We ran r2SCAN ΔSCF on an In atom (with a share of the trapped electrons; neighbours O at 2.17, 2.25, 2.26, 2.26 and 2.63 Å; nearest metal Ga at 2.62 Å; 1.76 Å from the defect) at an O vacancy (charge 0; the missing O was bonded to 2 In and 1 Ga; nearest metals Ga at 1.5 Å, In at 1.8 Å, In at 2.4 Å, Zn at 3.2 Å and Zn at 3.2 Å) in a-InGaZnO$_{4}$ (cooling rate 3 K/ps) (remark: not checked against measurements; a learned potential made the glass) and found that its XPS chemical shift ΔE$_{b}$ of the In 3d level relative to its mean in the defect-free film is -0.02 eV.